Calculations on interstitial Fe next to interstitial H in diamond cubic Si (space group Fd-3m) (charge 0, spin 3/2, about Cs symmetry, nucleus: Si with 4 Si at 2.34 to 2.35 Å, 4.83 Å from the atom with the most spin) with PBEsol on HSE06 geometries yield a net spin on the atom (in its Voronoi cell) of 0.038 electrons.